{"compound": "gallium arsenide", "system": "defect pair of the Ga vacancy and an As antisite on the Ga site, charge -2, spin 1/2, about Cs symmetry, nucleus: As with 3 Ga at 2.43 to 2.44 Å, 7.84 Å from the atom with the most spin", "method": "HSE06", "remark": "rough, as it's sensitive to the k-mesh", "quadrupole coupling constant e²qQ/h of ⁷⁵As [MHz]": -37.9, "η_EFG": 0.09}